DFT results

Sr7Zr(BO3)6 (R-3) by the RPA on formation and cohesion (on r2SCAN's orbitals) (remark: from hcp Zr) -> RPA formation energy -3.15 eV per atom